Calculated properties

According to DFT-PBE, monoclinic Lu2Ni12AsP6 (Pm) has a V/N of 12.4 A^3/atom.